DFT results

Formula  Space group  Case  Theory  Remark  ²⁵Mg principal hyperfine coupling constant of smallest magnitude [MHz]  ²⁵Mg HFC principal component Aii (middle in magnitude) [MHz]  Principal value of A(²⁵Mg) with the greatest magnitude [MHz]
MgO  No. 225  Au replacing Mg, charge +2, spin 1/2, about D4h symmetry, nucleus: Mg with 6 O at 2.05 to 2.18 Å, 3.04 Å from the atom with the most spin, mean of 8 alike  hybrid DFT (HSE06)  the isotropic part lacks core polarization  0.54  0.77  0.88